DFT results

| formula | symmetry | functional | remark | magnetic moment per atom [μB per atom] |
|---|---|---|---|---|
| hexagonal Tb₃CuSnSe₇ | P6₃ | r2SCAN+rVV10 | 4f moments left out | 0.00 |